compound; symmetry; system; functional; remark; result
β-Ga2O3; -; Ca(Ga)-Zn(Ga) complex, charge -1, spin 1/2, on the Ga site with 4 O at a mean 1.84 Å and the Ga site with 6 O at a mean 2.00 Å, about C1 symmetry, nucleus: Ga with 4 O at 1.83 to 1.87 Å, 3.43 Å from the atom with the most spin; DD-PBE0 on HSE06 geometries; -; "quadrupole coupling eQVzz/h of ⁶⁹Ga -17.2 MHz; net spin on the atom (in its Voronoi cell) -0.001 electrons"
t-phase HfO2 (space group P42/nmc) with 12.5 cation% Ce; -; εxx = εyy = -2% referred to the polar phase's (001) plane, this phase's own lowest-energy orientation, one SQS realization, Hf28Ce4O64; PBEsol; "not checked against measurements; the tetragonal cell is distorted, and is tetragonal only on average"; calculated band gap (counting any defect levels) 2.10 eV
wet-etch cleavage of the Si-C bond of SiF3-CF3 by HF2⁻ in water (cluster stand-in for an as-deposited or plasma-exposed low-k film); -; 1 M etchant plus 3 more explicit water molecules, associative channel, second alternative to the lowest channel identified; PBE0-D3(BJ)/SMD//B3LYP-D4; "this method missed its lab check; rough, as a constrained structure stands in for a saddle"; Gibbs energy barrier at 25 °C (largest rise from the reactants or any minimum reached first) 110.6 kJ/mol
bare Cu(110); -; band of the Mo-O stretch of O bonded to two Cu and Mo (one mode per cell) at the reacting site after the step MoO2Cl2 → MoO2Cl* + Cl*, 1.1 nm² cell; r2SCAN+rVV10; "not checked against measurements; the product may have lower forms"; infrared intensity (per cell, field normal to the surface) 1.6 km/mol
polar orthorhombic (Pca21) HfO2 with Ce on 6.25% of the cation sites; -; (001) film at +1% biaxial strain, one quasi-random Hf30Ce2O64 cell, uniform polarization reversal with oxygen crossing the cation planes, through Pbcm; r²SCAN; "the same calculation in r2SCAN+rVV10 missed its lab check; real films switch at far lower fields"; "intrinsic coercive field from the path's steepest slope (forward) 17.6 MV/cm; intrinsic coercive field from the path's steepest slope (backward) 17.6 MV/cm"
S vacancy with added H near the interface of amorphous HfO2 on monolayer WS2; -; at a depth of 1.5 Å in single-layer WS2 from interface 1; HSE06+D3(BJ); "one site in one model; the passivant doesn't stay bonded at the defect; its depth differs with its charge; not checked against measurements"; "binding energy (positive if bound) relative to interstitial H 0.4 Å into the monolayer WS2 (Fermi level at the VBM of monolayer WS2) 0.12 eV; binding energy (positive if bound) relative to interstitial H 0.4 Å into the monolayer WS2 (Fermi level at mid-gap of monolayer WS2) 0.12 eV; binding energy (positive if bound) relative to interstitial H 0.4 Å into the monolayer WS2 (Fermi level at the CBM of monolayer WS2) 0.44 eV"
SrO-terminated tetragonal SrTiO3(001), hydroxylated and reconstructed, with bridging OH (two Sr each) and lattice OH, plus 6.6 adsorbed HCl per nm²; -; reaction HCl(g) → HCl(surface, split or whole), lateral cell area of 1.21 nm²; RPBE//r2SCAN+rVV10; "not checked against measurements; a rebuilt layer, which a real surface needn't reach"; "mean reaction energy (from zero up to this coverage) -1.31 eV; mean reaction energy (from 5.0 per nm² up to this coverage) -1.22 eV"
an O vacancy holding one H in amorphous In-Al oxide (In:Al = 2:1); -; -; HSE06 (relaxed in HSE06); "a learned potential made the glass; not checked against measurements"; standard deviation over sites of the lowest single-hop barrier (charge +1, from H on metal to a hydroxyl) 0.19 eV
Ti(CH3)Cl3 adsorbed on Si-terminated C54-TiSi2(111) precovered with 8.8 CH3 per nm²; -; 1.36 nm² cell; r2SCAN+rVV10//rev-vdW-DF2; "the same calculation in rev-vdW-DF2 missed its lab check on clean surfaces; the surface itself rearranges; an adsorbed state may be short-lived; it may split as it lands; may include a further rebuilding of the surface; it binds differently on the clean surface"; change in adsorption energy from the clean surface (positive if weaker) 0.63 eV
β-Si3N4; -; C(N)-Si(N) complex, charge -1, spin 1/2, on the N site with 3 Si at a mean 1.73 Å and the N site with 3 Si at a mean 1.73 Å, about C1 symmetry, nucleus: Si with 3 N at 1.73 to 1.76 Å and 1 Si at 2.11 Å, with the most spin; HSE06; this charge is never the stable one; "net spin on the atom (in its Voronoi cell) 0.201 electrons; net s spin on the atom (in its PAW sphere) 0.011 electrons; net p spin on the atom (in its PAW sphere) 0.031 electrons; net d spin on the atom (in its PAW sphere) 0.036 electrons"
an O vacancy near the interface of Al2O3 on Ge(001); -; 6.0 Å into the amorphous Al2O3 from interface 1, the upper (001) face of Ge against Al2O3, at a site bonded to 3 Al; r²SCAN; "one site in one model; shallow levels aren't counted; includes a wider rearrangement of the stack; a lower structure may be missing"; stable charge across the gap of Ge 2 e
amorphous In-Ga-Zn-O (In:Ga:Zn = 5:1:3); -; "Zn atom (neighbours O at 1.90, 1.94, 1.99 and 2.04 Å; nearest metal Zn at 3.08 Å; 2.09 Å from the defect) at an O vacancy (charge +2; the missing O was bonded to 3 In and 1 Zn; nearest metals Zn at 2.1 Å, In at 2.5 Å, In at 2.6 Å, In at 2.8 Å and Zn at 3.1 Å)"; HSE06 ΔSCF on r2SCAN geometries; "not checked against measurements; a learned potential made the glass; includes a lasting rearrangement of the glass; without the cell's charged background, about 0.2 eV higher per unit of positive charge"; core-level Zn 2p binding-energy shift (relative to its element's mean in the defect-free film) -0.63 eV
wurtzite GaN alloyed with Mg and W at 12.5% and 4.17% of the cation sites, respectively; -; stress-free, single Ga40Mg6W2N48 special quasirandom structure, collective polarization reversal through the hexagonal-BN-like intermediate; HSE06 on r2SCAN+rVV10 geometries; -; calculated band gap (at the transition state) 2.24 eV
Mn diffusion along the coincidence interface of Cu(111) with bcc Ta(110); -; 14:10 coincidence cell, rotation angle 10.2°, Ta strained by 3.1% and -2.7%; r²SCAN; "this method missed its lab check; an idealized interface"; "migration barrier of the Mn interstitial or interstitialcy (along [-101]) 1.59 eV; migration barrier of the Mn interstitial or interstitialcy (along [1-21]) 1.59 eV"
aqueous cleavage of the Ge-Ge bond of GeH2-Ge on an edge of a ten-atom cage cut from germanium and capped with H, as on a (100) face (a cluster model of germanium) by HF; -; direct mechanism with no adduct intermediate, 3 additional explicit waters, etchant concentration 1 mol/L; PBE0-D3(BJ)/SMD//B3LYP-D4; this method missed its lab check; "Gibbs energy of the reactant complex relative to the separated reactants (25 °C) 22.0 kJ/mol; Gibbs energy of the transition state relative to the separated reactants (Ge-F forms, Ge-Ge breaks and 4 H transfers, 25 °C) 167.3 kJ/mol; Gibbs energy of the product complex relative to the separated reactants (25 °C) 55.4 kJ/mol"
aqueous half-reaction [NiCl(H2O)5]²⁺ + e⁻ ⇌ [NiCl(H2O)5]⁺; -; -; r2SCAN-D4/SMD//B3LYP-D4 with no outer waters and a literature proton hydration energy; "the same calculation in ωB97M-V/SMD missed its lab check; the method's mean absolute error on like measurements is 0.26 V; spin-contaminated"; standard reduction potential vs SHE 2.43 V
polar orthorhombic (Pca21) Hf0.5Zr0.5O2 with N on 3.12% of the anion sites and compensating vacancies on 1.56% of the O sites; -; εxx = εyy = -2% referred to the polar phase's (111) plane, this phase's own lowest-energy orientation, one SQS realization, Hf16Zr16O61N2; LDA; not checked against measurements; energy relative to the polar Pca21 film -0.2 meV per formula unit
cubic BAs; -; point defect Cr(B), charge state +1, 2 unpaired electrons; PBEsol (partly with r2SCAN force constants) + T-matrix; "not checked against measurements; leaves out scattering by the defect's spin or reorientation; from a small supercell, whose images affect the defect strongly"; lowest resonant phonon-scattering frequency (sharp or broad, from the scattering phase shifts) 2.8 THz
alpha-quartz SiO2(0001) bearing 9.7 geminal silanol groups per square nanometer; -; "surface O atom (bonded to Si, and to Al of the adsorbate; level with the adsorbate-free surface's top heavy atom) beside reacted Al(NMe2)3 (turned into C6H20AlN3 (with H2 from the slab, on O)), θ = 0.70 nm⁻²"; r2SCAN on r2SCAN+rVV10 geometries; other products may be lower; "Bader charge of O (ground state) -1.62 e; Bader charge of O (with the core hole, counting its charge) -0.89 e"
wurtzite AlN; P63mc; Sc on Al's site next to a vacancy of N, charge 0, spin 1/2, about Cs symmetry, nucleus: N with 4 Al at 1.88 to 1.90 Å, 4.23 Å from the atom with the most spin, mean of 2 alike; DD-PBE0 on HSE06 geometries; -; "isotropic ¹⁴N hyperfine coupling a 3.33 MHz; axial ¹⁴N hyperfine coupling b (A∥ = a + 2b) 0.51 MHz; quadrupole coupling eQVzz/h of ¹⁴N 0.26 MHz; net spin on the atom (in its Voronoi cell) 0.010 electrons"
tetragonal N3 Nb4; I4/mmm; point defect Sn(Nb), lowest-energy inequivalent site, rich limits bounded by the elemental phases or spontaneous vacancy formation, competing compounds not considered; r²SCAN; not checked against measurements; "solution energy (Nb-rich, Sn from bulk Sn) 4.23 eV; solution energy (N-rich, Sn from bulk Sn) 2.60 eV"
amorphous In-Ga-Zn-O (In:Ga:Zn = 1:3:6); -; "O atom (bonded to 4 Zn; 3.93 Å from the defect) at interstitial H (charge -1; as a hydroxyl; nearest metals Zn at 2.3 Å, Zn at 2.4 Å, Ga at 2.6 Å, Zn at 2.6 Å and In at 3.0 Å)"; r²SCAN; "such values missed their lab check; a learned potential made the glass; metals trap two of the electrons, and in HSE06 such forms are almost never as stable as charge +1; includes a lasting rearrangement of the glass; the sign means little, as η is near 1"; "quadrupole coupling C_Q of ¹⁷O -1.58 MHz; field-gradient asymmetry η 0.96"
CuAu-I GaAlAs2; -; point defect I(As), chemically ordered alloy; HSE06; a further charge may be stable; "highest stable charge 2 e; lowest stable charge 0.00 e"
zinc-blende GaP; F-43m; Nb on Ga's site, charge +1, spin 1/2, about D2d symmetry, nucleus: P with 4 Ga at 2.35 to 2.36 Å, 5.96 Å from the atom with the most spin, mean of 8 alike; DD-PBE0 on HSE06 geometries; the isotropic part lacks core polarization; "isotropic ³¹P hyperfine coupling a 6.34 MHz; axial ³¹P hyperfine coupling b (A∥ = a + 2b) 1.02 MHz"